First-principles data

Compound  Space group  Case  Theory  Remark  Result
a-La2Si2O7  -  reaction Si-O + H2O → Si-OH + H-O of one molecule with one Si-O bond, arithmetic mean across 3 typical bonds  PBE0-D3(BJ) on r²SCAN+rVV10 geometries  the same calculation in r2SCAN+rVV10 missed its lab check on reaction energies; a learned potential made the glass; the search is unsure in glasses with a metal; at some sites the attacked bond doesn't fully break  reaction energy (from the free gas and the empty glass, negative if favourable) 0.39 eV
isolated neutral Tc–Au atom pair  -  lowest state found, referenced to the free atoms  scalar-relativistic r²SCAN  not checked against measurements  interaction energy (0.9 Å apart) 425.0 eV; interaction energy (1 Å apart) 259.2 eV
scission of the Si-N bond of Si(NH2)(OH)2-NHSiH3 (a Si3N4 model cluster) by HF2⁻ in aqueous solution  -  1 M etchant, 3 more waters treated explicitly, associative channel  LC-ωPBE-D3(BJ)/SMD//B3LYP-D4  this method missed its lab check  Gibbs energy of the reactant complex relative to the separated reactants (25 °C) 6.7 kJ/mol; Gibbs energy of the first transition state relative to the separated reactants (Si-F forms, 25 °C) 31.4 kJ/mol; Gibbs energy of the first intermediate relative to the separated reactants (adduct, 25 °C) -28.0 kJ/mol; Gibbs energy of the second intermediate relative to the separated reactants (adduct, 25 °C) 29.9 kJ/mol; Gibbs energy of the third intermediate relative to the separated reactants (adduct, 25 °C) 10.2 kJ/mol; Gibbs energy of the fourth transition state relative to the separated reactants (Si-N breaks, 25 °C) 22.3 kJ/mol
gaseous PtF5  -  name: platinum pentafluoride  binary-encounter-Bethe (BEB) theory on Hartree-Fock orbitals with an ωB97M-V threshold  not checked against measurements; its ionization threshold is unsure; Hartree-Fock's electronic state may differ from DFT's  total electron-impact ionization cross section at 15 eV 0.0507 Å²; total electron-impact ionization cross section at 20 eV 0.547 Å²; total electron-impact ionization cross section at 30 eV 3.01 Å²; total electron-impact ionization cross section at 50 eV 6.11 Å²; total electron-impact ionization cross section at 70 eV 7.57 Å²; total electron-impact ionization cross section at 100 eV 8.38 Å²
rutile TiO2 with 1 La for Ti and 1 Sb for Ti in 8 formula units  -  lowest arrangement found, stress-free, space group C2, the ideal rutile cell's axes a ≤ b  r²SCAN+rVV10  this method missed its lab check; the rutile cell is partly reconstructed; functionals give different forms of the rutile cell; the cell is polar, so this may be a frozen ferroelectric's response; undoped rutile TiO2 comes out much too soft  soft-mode frequency along a 244 cm-1; soft-mode frequency along b 244 cm-1; soft-mode frequency along c 86 cm-1; soft-mode share of the ionic permittivity along a 0.22; soft-mode share of the ionic permittivity along b 0.22; soft-mode share of the ionic permittivity along c 0.41
wurtzite BeO  P63mc  N on O's site  DD-RSH-CAM  the carriers may be the host's own; a charge may not be stable; the host's gap may be too wide; this method missed its lab check  transition level above valence band (+4/+3) 1.57 eV; transition level below conduction band (+4/+3) 10.10 eV; transition level above valence band (+3/+2) 2.00 eV; transition level below conduction band (+3/+2) 9.68 eV
the reaction Mo(N(CH3)2)4* → Mo(CH3NCH2)(N(CH3)2)3* + H* on Si-terminated hexagonal MoSi2(10-11)  -  -  harmonic transition-state theory on RPBE//rev-vdW-DF2  the barrier may be too low, as DFT didn't follow the whole path; the reactant is unbound in this method, so this means little  log10 of the forward rate constant in s⁻¹ (200 °C) 8.9; log10 of the forward rate constant in s⁻¹ (300 °C) 10.0; log10 of the forward rate constant in s⁻¹ (400 °C) 10.7
the aqueous reaction CH3C(O)OOH + SiF(GeH3)3 → CH3COOH + SiF(GeH3)2(OGeH3)  -  undissociated molecules at 1 mol/L in pure water, no explicit solvent  LC-ωPBE-D3(BJ)/SMD//B3LYP-D4  checked against only a few measurements  Gibbs energy of reaction at 25 °C -446.5 kJ/mol
one Co atom on free-standing nanoporous graphene with a F-terminated one-ring pore (6 C atoms removed, 6 rim atoms each bonded to one F)  -  at the site where it adsorbs  r²SCAN+rVV10  -  Bader charge of Co 0.68 e; Hirshfeld moment of Co 1.30 μB; net spin moment 1 μB; shortest Co-C distance 1.81 Å
MoP  P-6m2  free-standing 0.8 nm thick (0001) film, 5 atomic layers, both faces Mo-terminated, with 5.5 H atoms/nm² adsorbed in an ordered layer on the top face, 300 K, current along [11-20]  PBEsol + non-self-consistent spin-orbit coupling on rescaled r²SCAN geometries  not checked against measurements; functionals differ widely on its moments  ballistic conductance per width (Fermi level shifted by -0.2 eV) 7.43 G₀/nm; ballistic conductance per width (Fermi level shifted by -0.1 eV) 8.17 G₀/nm; ballistic conductance per width (Fermi level shifted by +0.1 eV) 5.80 G₀/nm; ballistic conductance per width (Fermi level shifted by +0.2 eV) 4.98 G₀/nm
α-alumina  R-3c  interstitial W, most favourable atomic arrangement for each defect charge  r2SCAN meta-GGA  the supercell may bias an open shell's anisotropy; not checked against measurements  slope of the formation energy with tensile biaxial strain in the (001) plane (charge +2, Fermi level at the valence band top) -340 meV/%; slope of the formation energy with tensile strain under uniaxial stress along [100] (charge +2, Fermi level at the valence band top) -120 meV/%
gas-phase EI fragmentation pathway SiI2 + e⁻ → SiI + I⁺ + 2e⁻  -  -  PBE0-D3(BJ)//ωB97X-D3(BJ)  not checked against measurements  thermochemical threshold energy at 0 K 13.24 eV